| compound | symmetry | theory | result |
|---|---|---|---|
| CuHf2As | P21/m | r2SCAN meta-GGA | electronic density of states N(EF) with SO coupling 0.52 per eV per atom |
| C14H16N2O2S4 | P21/c | r²SCAN+rVV10 | electron occupation of the 2p subshell per carbon atom 2.7; VBM-referenced center of mass of the occupied C 2p partial DOS -5.34 eV; electron occupation of the 1s subshell per hydrogen atom 0.7; VBM-referenced center of mass of the occupied H 1s partial DOS -6.05 eV; electron occupation of the 2p subshell per oxygen atom 4.6; VBM-referenced center of mass of the occupied O 2p partial DOS -3.87 eV |
| Au2YLa3 | Pmc21 | r2SCAN meta-GGA | volume per atom 29.6 Å³/atom |
| HfInSbO6 | P-31c | r2SCAN meta-GGA | volume per atom 12.4 Å³/atom |
| CeLi2Rb2S4 | C2/m | r²SCAN+rVV10 | valence-band separation Ev1 − Ev2 0.18 eV |
| AlCr8Ti3 | R3m | r2SCAN meta-GGA | heat of formation 0.10 eV per atom |
| OsFeBa2O6 | R-3m | r²SCAN+U | electron occupation of the 5p subshell per barium atom 5.9; VBM-referenced center of mass of the occupied Ba 5p partial DOS -11.97 eV; electron occupation of the 3d subshell per iron atom 5.7; VBM-referenced center of mass of the occupied Fe 3d partial DOS -6.47 eV; electron occupation of the 5d subshell per osmium atom 5.2; VBM-referenced center of mass of the occupied Os 5d partial DOS -4.72 eV |
| Pd3LaSi | Imma | r2SCAN meta-GGA | Re(ε) at 633 nm -0.28; absorptive part ε2 of the complex permittivity for 633 nm light 19 |
| UInLiBr6 | P-31c | r²SCAN+U | effective valence band density of states (300 K) 8.6e+18 per cm³; spacing between the uppermost valence band and the next one of like spin 0.23 eV; energy separation between the spin-up and spin-down valence-band maxima 0.21 eV |
| RuTi4S8 | C2/m | r2SCAN meta-GGA | D(EF) 0.41 per eV per atom |
| Y2PtSi | P21/m | r2SCAN meta-GGA | hyperbolic bandwidth 0.00 eV; interband ε2 averaged over 800–2500 nm 28 |
| BaCsAsS4 | Pnma | r²SCAN+rVV10 | valence-band separation Ev1 − Ev2 0.00 eV |
| ZnPdDy | P-62m | r2SCAN meta-GGA | bulk elastic modulus 98 GPa |
| GaNi3Ca2 | P63/mmc | r2SCAN meta-GGA | small-sphere absorption in water over the 400–700 nm range 21 μm²/μm³; small-sphere absorption in water over the 700–1350 nm range 5.2 μm²/μm³ |
| Zn3Sb4O6F6 | I-43m | r2SCAN meta-GGA | electron occupation of the 3d subshell per zinc atom 9.9; VBM-referenced center of mass of the occupied Zn 3d partial DOS -3.38 eV; electron occupation of the 5s subshell per antimony atom 1.5; VBM-referenced center of mass of the occupied Sb 5s partial DOS -5.46 eV; electron occupation of the 5p subshell per antimony atom 1.5; VBM-referenced center of mass of the occupied Sb 5p partial DOS -2.98 eV |
| Ga2AgLa | Pnma | r2SCAN meta-GGA | La 5d projected DOS at the Fermi level (states/eV per La atom) 0.17; La 4f projected DOS at the Fermi level (states/eV per La atom) 0.029; Ag 4d projected DOS at the Fermi level (states/eV per Ag atom) 0.009; Ga 4s projected DOS at the Fermi level (states/eV per Ga atom) 0.017; Ga 4p projected DOS at the Fermi level (states/eV per Ga atom) 0.057 |